r2SCAN gives AsSO5 (P-1) a C11 of 100 GPa, a C12 of 32.3 GPa, a C13 of 30.1 GPa, a C22 of 84.8 GPa, a C23 of 51.1 GPa and a C33 of 179 GPa.
r2SCAN gives Mg3Rh3Zn intermetallic (Cmmm, no. 65) a bulk elastic modulus of 101 GPa.
r2SCAN+U+rVV10 gives K2VCl4F2 (C2/m, no. 12) a DOS effective mass md* of the conduction band of 11 m₀, a Nc at 300 K of 9.5e+20 per cm³, a CB1–CB2 separation within the CBM spin channel of 0.00 eV, a hole effective mass of 8.8 m₀, a hole density-of-states effective mass of 10 m₀ and a NV (300 K) of 7.9e+20 per cm³.
r2SCAN predicts that SrAu3Sn3 (Pmmn) has a reflectivity (450 nm) of 66 %, a reflectivity (550 nm) of 63 %, a reflectivity (633 nm) of 64 % and a reflectivity (650 nm) of 65 %.
r2SCAN gives NaH2AsO4·H2O (P212121) a number of electrons in occupied 2p states per O atom of 5.0 and an occupied O 2p band center relative to the valence band maximum of -2.24 eV.
r2SCAN gives LaPdIn5 (P4/mmm) a C11 of 117 GPa, a C12 of 35.1 GPa, a C13 of 43.8 GPa, a C33 of 113 GPa, a C44 of 26.6 GPa and a C66 of 33.0 GPa.
r2SCAN+rVV10 gives the titanium tin telluride TiSnTe2 (R-3m, no. 166) a product of resistivity and electron mean free path along the least favourable axis of 83.3 ×10⁻¹⁶ Ω m².
r2SCAN gives the titanium gold carbide Ti3AuC (Cmcm, no. 63) an intraband plasma frequency of 2.98 eV, a Fermi-surface rms average of vF of 2.75 ×10⁵ m/s, a product of electrical resistivity ρ and carrier mean free path λ of 15.9 ×10⁻¹⁶ Ω m², a smallest principal plasma frequency of 1.72 eV, a maximum plasma frequency of 3.57 eV and a product of bulk resistivity and mean free path (ρ0λ) along the optimal axis of 11.8 ×10⁻¹⁶ Ω m².